Calculated properties

fluorinated MgO(111), with 13.1 bridging F per nm², recoil ejection of MgF from the surface, kick along the outward normal to the group MgF as a whole with ligands that it shared with its neighbours, which has 3 Mg-O, 2 Mg-F and 2 F-Mg bonds to the surface and whose Mg lies 0.96 Å below the highest atom, 0.91 nm² cell at 0 K; r²SCAN; mean length of its Mg-O bonds to the surface (before the kick) 2.10 Å; mean length of its Mg-F bonds to the surface (before the kick) 1.96 Å; mean length of its F-Mg bonds to the surface (before the kick) 1.96 Å; Mg-F bond length within the group (before the kick) 1.96 Å; Σq_Bader of the group before the kick 0.82 e; pre-kick Bader charge of the kicked Mg 1.68 e